Calculated properties

When Sn3SSe2 in C2/m (at the lattice parameters of Pb3SSe2) is calculated with DFT-r2SCAN, the average distance from each atom to its closest neighbor is 2.869 Å and the average distance from the Sn site to its 6 nearest neighbors is 3.058 Å.

When Ta2VN3 in P-62c (on the lattice of Ta2NbN3) is calculated with DFT-r2SCAN, the average distance from each atom to its closest neighbor is 2.081 Å and the average distance from the V site to its 6 nearest neighbors is 2.169 Å.

We ran DFT-HSE06 on Lu2Ti2O7 in C2/m (ε = +3% along [001], all other strain components zero) and found that its average distance from each atom to its closest neighbor is 1.902 Å, its shortest Lu–neighbor distance in the first coordination shell is 2.186 Å and its longest center-to-vertex distance in the Lu coordination polyhedron is 2.283 Å.

We ran DFT-r2SCAN on LuZr4 in I4/m (at the lattice parameters of ScZr4) and found that its average distance from each atom to its closest neighbor is 3.175 Å and its average distance from the Lu site to its 12 nearest neighbors is 3.221 Å.